{"formula": "reduced-density amorphous InGaZnO₄ (ρ = 5.24 g cm⁻³)", "case": "Zn atom (bonded to 4 O; 3.04 Å from the defect) at interstitial H (charge -1; as a hydroxyl; nearest metals Zn at 2.5 Å, In at 2.7 Å, In at 2.9 Å, Zn at 3.0 Å and In at 3.4 Å)", "xc": "r2SCAN", "remark": "such values missed their lab check; a learned potential made the glass; the structure isn't a minimum in HSE06; it may ionize in a larger cell; metals trap two of the electrons, and in HSE06 such forms are almost never as stable as charge +1", "C_Q(⁶⁷Zn) [MHz]": 32.5, "asymmetry parameter of the nuclear quadrupole interaction": 0.79}